Relaxed structures from a DFT study of Ru(Me-amd)2(CO)2 adsorbed on Al-terminated RuAl(100) precovered with 4.3 C2H5 per nm²

They can include metastable forms and reference structures, such as a clean host or a free molecule. Learned potentials proposed many of the starting structures, and made any amorphous part.

A slab (Al72C24H53N4O2Ru55), relaxed in rev-vdW-DF2 with the first 72 atoms held:
210
Lattice="12.6974 0 0 0 12.6974 0 0 0 32.5" pbc="T T F"
Al 0 0 6
Al 4.233 0 6
Al 8.465 0 6
Al 2.116 2.116 6
Al 6.349 2.116 6
Al 10.581 2.116 6
Al 0 4.233 6
Al 4.233 4.233 6
Al 8.465 4.233 6
Al 2.116 6.349 6
Al 6.349 6.349 6
Al 10.581 6.349 6
Al 0 8.465 6
Al 4.233 8.465 6
Al 8.465 8.465 6
Al 2.116 10.581 6
Al 6.349 10.581 6
Al 10.581 10.581 6
Ru 2.116 0 7.496
Ru 6.349 0 7.496
Ru 10.581 0 7.496
Ru 0 2.116 7.496
Ru 4.233 2.116 7.496
Ru 8.465 2.116 7.496
Ru 2.116 4.233 7.496
Ru 6.349 4.233 7.496
Ru 10.581 4.233 7.496
Ru 0 6.349 7.496
Ru 4.233 6.349 7.496
Ru 8.465 6.349 7.496
Ru 2.116 8.465 7.496
Ru 6.349 8.465 7.496
Ru 10.581 8.465 7.496
Ru 0 10.581 7.496
Ru 4.233 10.581 7.496
Ru 8.465 10.581 7.496
Al 0 0 8.993
Al 4.233 0 8.993
Al 8.465 0 8.993
Al 2.116 2.116 8.993
Al 6.349 2.116 8.993
Al 10.581 2.116 8.993
Al 0 4.233 8.993
Al 4.233 4.233 8.993
Al 8.465 4.233 8.993
Al 2.116 6.349 8.993
Al 6.349 6.349 8.993
Al 10.581 6.349 8.993
Al 0 8.465 8.993
Al 4.233 8.465 8.993
Al 8.465 8.465 8.993
Al 2.116 10.581 8.993
Al 6.349 10.581 8.993
Al 10.581 10.581 8.993
Ru 2.116 0 10.489
Ru 6.349 0 10.489
Ru 10.581 0 10.489
Ru 0 2.116 10.489
Ru 4.233 2.116 10.489
Ru 8.465 2.116 10.489
Ru 2.116 4.233 10.489
Ru 6.349 4.233 10.489
Ru 10.581 4.233 10.489
Ru 0 6.349 10.489
Ru 4.233 6.349 10.489
Ru 8.465 6.349 10.489
Ru 2.116 8.465 10.489
Ru 6.349 8.465 10.489
Ru 10.581 8.465 10.489
Ru 0 10.581 10.489
Ru 4.233 10.581 10.489
Ru 8.465 10.581 10.489
Al 0.001 4.237 11.95
Al 4.232 -0.001 11.953
Al 8.465 0.002 11.952
Al 2.126 2.116 11.982
Al 6.345 2.125 11.981
Al 10.579 2.115 11.964
Al 4.236 4.234 11.957
Al 8.462 4.234 11.958
Al 6.35 6.341 11.991
Al 2.115 6.357 12.002
Al 10.578 6.356 11.988
Al 0.006 8.464 11.964
Al 4.226 8.463 11.959
Al 8.467 8.461 11.957
Al 2.11 10.577 11.991
Al 6.347 10.581 11.964
Al 10.589 10.572 11.982
Al -0.001 12.695 11.953
Ru 2.119 0.009 13.507
Ru 6.35 0.028 13.506
Ru 0.028 2.115 13.499
Ru 4.234 2.113 13.512
Ru 8.438 2.113 13.52
Ru 2.116 4.228 13.497
Ru 6.352 4.233 13.518
Ru 10.58 4.259 13.5
Ru 8.465 6.347 13.528
Ru 12.694 6.35 13.516
Ru 4.231 6.353 13.516
Ru 6.347 8.437 13.507
Ru 2.119 8.468 13.546
Ru 10.581 8.457 13.518
Ru 0.003 10.583 13.511
Ru 4.201 10.579 13.51
Ru 8.492 10.585 13.507
Ru 10.575 12.671 13.513
Al 0.002 0 14.745
Al 10.584 2.12 14.725
Al 0.003 4.233 14.742
Al 4.23 4.235 14.738
Al 6.347 10.581 14.721
Al 8.466 4.231 14.763
Al 0.001 8.465 14.762
Al 4.232 8.464 14.777
Al 8.463 8.466 14.758
Al 4.233 12.696 14.753
Al 8.46 12.695 14.773
Al 2.14 2.123 15.048
Al 2.114 6.325 15.047
Al 6.348 6.328 15.048
Al 10.611 10.551 15.035
Al 6.326 2.141 15.052
Al 10.581 6.36 15.057
Al 2.087 10.607 15.059
C 10.588 10.517 17.044
C 6.422 2.04 17.07
C 2.148 2.165 17.067
C 1.997 6.131 17.057
C 10.491 6.255 17.077
C 6.211 6.401 17.066
H 4.465 7.735 17.09
C 2.053 10.936 17.056
H 8.05 0.567 17.186
H 8.892 4.746 17.217
H 1.287 5.301 17.247
H 1.42 11.834 17.202
H 3.976 11.989 17.247
H 6.424 12.562 17.332
H 2.747 1.309 17.43
H 7.003 2.909 17.437
H 2.709 3.067 17.381
H 10.529 4.093 17.434
H 5.723 5.467 17.407
H 2.967 5.766 17.449
H 9.906 7.124 17.434
H 0.637 7.817 17.423
H 8.924 9.118 17.363
H 11.387 9.836 17.4
H 8.45 10.825 17.391
H 10.884 11.521 17.402
H 0.191 1.262 17.481
H 5.405 2.167 17.486
H 0.171 3.03 17.474
H 7.224 6.384 17.509
H 11.506 6.396 17.492
H 6.009 8.546 17.455
C 7.031 0.745 17.606
C 9.894 4.97 17.65
C 5.447 7.608 17.604
H 1.513 10.122 17.569
C 9.257 10.13 17.685
H 4.051 10.277 17.681
C 3.403 11.168 17.735
C 0.785 2.154 17.76
C 1.56 7.365 17.844
H 2.327 8.154 17.815
H 10.481 1.1 18.437
H 7.163 0.72 18.701
H 9.741 5.003 18.744
H 5.192 7.542 18.678
H 9.285 10.124 18.787
H 3.317 11.454 18.798
H 0.856 2.16 18.862
H 9.288 2.322 18.944
H 1.343 7.154 18.906
H 6.74 10.42 18.906
C 10.068 1.639 19.303
H 11.81 12.316 19.405
H 10.878 2.249 19.734
H 7.227 8.011 19.982
C 6.447 10.552 19.966
H 11.43 10.696 20.029
H 5.955 11.532 20.044
H 8.989 7.804 20.088
H 5.69 9.782 20.205
C 9.525 0.672 20.315
H 7.765 2.7 20.263
C 11.397 11.771 20.27
N 10.052 12.173 20.586
C 8.084 8.058 20.665
N 7.57 10.519 20.865
N 8.462 0.878 21.09
H 6.541 1.715 21.104
C 7.6 2.026 21.12
H 12.079 11.938 21.126
C 8.213 9.426 21.271
H 7.958 7.289 21.441
H 7.752 2.61 22.046
Ru 8.672 11.795 22.173
H 11.048 9.11 22.273
N 9.021 9.736 22.286
H 9.861 7.838 22.675
C 10.087 8.911 22.788
C 7.268 11.827 23.403
C 9.84 12.505 23.439
H 10.24 9.115 23.857
O 6.384 11.906 24.15
O 10.579 0.198 24.245

A slab (Al72C24H53N4O2Ru55), relaxed in rev-vdW-DF2 with the first 72 atoms held:
210
Lattice="12.6974 0 0 0 12.6974 0 0 0 32.5" pbc="T T F"
Al 0 0 6
Al 4.233 0 6
Al 8.465 0 6
Al 2.116 2.116 6
Al 6.349 2.116 6
Al 10.581 2.116 6
Al 0 4.233 6
Al 4.233 4.233 6
Al 8.465 4.233 6
Al 2.116 6.349 6
Al 6.349 6.349 6
Al 10.581 6.349 6
Al 0 8.465 6
Al 4.233 8.465 6
Al 8.465 8.465 6
Al 2.116 10.581 6
Al 6.349 10.581 6
Al 10.581 10.581 6
Ru 2.116 0 7.496
Ru 6.349 0 7.496
Ru 10.581 0 7.496
Ru 0 2.116 7.496
Ru 4.233 2.116 7.496
Ru 8.465 2.116 7.496
Ru 2.116 4.233 7.496
Ru 6.349 4.233 7.496
Ru 10.581 4.233 7.496
Ru 0 6.349 7.496
Ru 4.233 6.349 7.496
Ru 8.465 6.349 7.496
Ru 2.116 8.465 7.496
Ru 6.349 8.465 7.496
Ru 10.581 8.465 7.496
Ru 0 10.581 7.496
Ru 4.233 10.581 7.496
Ru 8.465 10.581 7.496
Al 0 0 8.993
Al 4.233 0 8.993
Al 8.465 0 8.993
Al 2.116 2.116 8.993
Al 6.349 2.116 8.993
Al 10.581 2.116 8.993
Al 0 4.233 8.993
Al 4.233 4.233 8.993
Al 8.465 4.233 8.993
Al 2.116 6.349 8.993
Al 6.349 6.349 8.993
Al 10.581 6.349 8.993
Al 0 8.465 8.993
Al 4.233 8.465 8.993
Al 8.465 8.465 8.993
Al 2.116 10.581 8.993
Al 6.349 10.581 8.993
Al 10.581 10.581 8.993
Ru 2.116 0 10.489
Ru 6.349 0 10.489
Ru 10.581 0 10.489
Ru 0 2.116 10.489
Ru 4.233 2.116 10.489
Ru 8.465 2.116 10.489
Ru 2.116 4.233 10.489
Ru 6.349 4.233 10.489
Ru 10.581 4.233 10.489
Ru 0 6.349 10.489
Ru 4.233 6.349 10.489
Ru 8.465 6.349 10.489
Ru 2.116 8.465 10.489
Ru 6.349 8.465 10.489
Ru 10.581 8.465 10.489
Ru 0 10.581 10.489
Ru 4.233 10.581 10.489
Ru 8.465 10.581 10.489
Al 2.115 6.349 11.948
Al 8.466 0.005 11.966
Al 2.117 2.11 11.971
Al 6.347 2.111 11.962
Al 10.578 2.105 11.963
Al 0.01 4.232 11.961
Al 4.238 4.218 11.98
Al 8.446 4.225 11.959
Al 6.366 6.359 11.954
Al 10.569 6.374 11.955
Al 0.001 8.483 11.968
Al 4.228 8.488 11.988
Al 8.46 8.457 11.97
Al 2.121 10.596 12.006
Al 6.338 10.57 11.989
Al 10.589 10.586 12.005
Al 0.009 12.673 11.972
Al 4.229 12.686 11.989
Ru 0.002 2.122 13.449
Ru 4.239 6.338 13.447
Ru 12.675 6.351 13.446
Ru 2.164 0.007 13.535
Ru 10.585 0.006 13.544
Ru 4.18 2.12 13.52
Ru 8.51 2.147 13.531
Ru 2.144 4.201 13.529
Ru 6.352 4.236 13.505
Ru 10.548 4.248 13.454
Ru 8.487 6.301 13.523
Ru 2.135 8.496 13.514
Ru 6.302 8.493 13.53
Ru 10.592 8.475 13.546
Ru 0.003 10.564 13.55
Ru 8.468 10.582 13.506
Ru 6.314 12.656 13.494
Ru 4.227 10.584 13.597
Al 8.44 0.01 14.748
Al 6.336 2.094 14.681
Al 2.108 6.34 14.693
Al 6.351 6.366 14.731
Al 8.45 8.449 14.728
Al 0.029 0.009 14.755
Al 0.006 4.262 14.813
Al 10.659 2.16 14.898
Al 10.595 6.327 14.861
Al 0.039 8.447 14.85
Al 2.035 2.123 15.037
Al 4.249 4.233 15.04
Al 8.448 4.202 15.01
Al 4.226 0.023 15.094
Al 4.203 8.423 15.066
Al 2.092 10.585 15.089
Al 6.362 10.58 15.06
Al 10.594 10.592 15.068
C 11.6 4.048 16.518
O 10.966 2.95 16.698
H 4.569 1.744 16.845
H 3.51 6.766 16.787
O 12.65 7.903 16.782
H 0.556 0.28 16.91
H 5.826 0.519 16.857
H 5.182 5.546 16.938
C 11.993 6.883 16.928
C 4.734 0.656 16.973
C 1.685 2.187 17.031
N 8.288 3.929 16.969
C 4.766 4.515 16.991
C 3.716 7.844 16.961
H 8.57 1.858 17.121
H 6.857 2.335 17.114
H 5.66 3.886 17.119
H 2.724 8.302 17.108
C 6.544 10.498 17.073
C 10.458 10.52 17.082
C 2.335 10.815 17.075
H 2.403 11.913 17.147
H 8.066 12.106 17.131
H 1.322 3.205 17.262
H 6.939 9.483 17.262
H 9.448 10.112 17.263
H 3.37 10.479 17.266
H 11.157 9.748 17.448
H 10.161 12.676 17.447
H 2.654 2.104 17.534
C 7.863 2.628 17.468
H 5.525 10.484 17.49
C 0.713 1.159 17.593
N 9.193 5.953 17.558
H 9.633 7.995 17.741
H 12.411 1.575 17.766
C 8.333 4.956 17.824
Ru 11.237 5.487 17.796
C 7.394 11.531 17.812
C 10.65 11.797 17.904
H 0.375 10.565 18.031
H 11.712 12.051 17.995
H 2.856 4.742 18.053
H 5.573 7.638 18.107
H 7.936 7.595 18.085
C 3.885 4.399 18.234
C 8.977 7.248 18.208
C 4.529 7.97 18.248
C 1.431 10.319 18.205
H 1.478 9.227 18.328
H 6.787 12.277 18.34
C 4.356 0.282 18.408
H 1.055 0.685 18.531
H 1.739 6.617 18.524
H 3.295 0.475 18.622
H 7.84 2.583 18.564
H 3.809 3.355 18.572
H 4.578 9.012 18.596
H 8.066 11.08 18.558
H 4.53 11.915 18.625
H 6.789 5.927 18.933
H 10.257 11.711 18.934
H 10.317 2.215 19.005
C 7.449 5.052 19.041
N 0.207 5.28 19.025
H 4.941 0.868 19.143
H 4.283 4.984 19.084
H 4.104 7.373 19.074
H 6.801 4.182 19.173
H 1.714 10.763 19.178
H 9.2 7.237 19.293
N 11.112 4.111 19.448
C 1.189 6.272 19.409
C 10.39 2.926 19.846
C 12.351 4.386 19.85
H 0.713 7.158 19.871
H 8.05 5.213 19.95
H 1.924 5.866 20.122
H 9.367 3.181 20.164
H 10.879 2.409 20.687
H 0.509 2.669 20.793
C 0.356 3.739 21.006
H 1.339 4.189 21.175
H 12.463 3.816 21.931
